| compound | space group | system | method | remark | ionization potential [eV] |
|---|---|---|---|---|---|
| (100)-oriented theta-Al₂O₃ surface | C2/m | 11.5 Å film | PBEsol | - | 6.98 |
| BaHCl | - | (100) film, about 9 Å thick | PBEsol | - | 4.80 |
| (10-10)-oriented hexagonal C₂SiZr surface | P6₃mc | 8.5 Å film | LDA | - | 3.44 |
| IPZn₂ | - | S_P center in a sheet, 1 in 9 | HSEsol | doubtful | 4.28 |